Calculated properties

Calculations on a sheet of Ca2PbBr6 with HSEsol yield a computed widest band gap in the vicinity of the Fermi level of 4.409 eV and a computed electronic gap between occupied and empty levels of 4.409 eV.

With DFT-HSE06, we obtain for Zr substituting for Nb (4-fold site) in NaNb3O8 (Pmmn) (1 in 12) a computed widest band gap in the vicinity of the Fermi level of 2.241 eV, a computed electronic gap between occupied and empty levels of 1.769 eV, a net spin magnetisation per cell of 1 μ_B and a max. atomic spin moment ms of 0.460 μ_B.

Calculations on a neutral Pb vacancy defect (VPb) (next to 7 F) in Pb₇F₁₂Cl₂ (P6̄) (42-atom cell) with DD-RSH-CAM yield a computed widest band gap in the vicinity of the Fermi level of 4.043 eV and a computed electronic gap between occupied and empty levels of 4.043 eV.

Calculations on ordered CdS₀.₁₂₅Se₀.₈₇₅ (P3m1) with DD-RSH-CAM+SOC yield a computed widest band gap in the vicinity of the Fermi level of 1.845 eV and a computed electronic gap between occupied and empty levels of 1.845 eV.

Calculations on Cd₇SSe₂Te₄ (Cm) with DFT-r2SCAN yield a computed widest band gap in the vicinity of the Fermi level of 0.877 eV and a computed electronic gap between occupied and empty levels of 0.877 eV.

Experiment gives undoped CuAlSe2 (chalcopyrite, I-42d) a band gap of 2.71 eV. With GW (G0W0 from r2SCAN), we obtain for Bi substituting for Al in chalcopyrite CuAlSe$_{2}$ (site fraction 1/8) a computed widest band gap in the vicinity of the Fermi level of 1.692 eV and a computed electronic gap between occupied and empty levels of 1.692 eV.

Calculations on I substituting for Se (site 4 of 4) in a sheet of Ge6SnSe8 (1 in 16) with BEEF-vdW yield a computed widest band gap in the vicinity of the Fermi level of 0.528 eV and a computed electronic gap between occupied and empty levels of 0.000 eV.

As measured, Cu2CdGeSe4 (I-42m) has a band gap of 1.2 eV (α, stannite type). Calculations on tetragonal Cu₂CdGeSe₄ with DFT-HSE06 (remark: doubtful) yield a computed widest band gap in the vicinity of the Fermi level of 0.863 eV.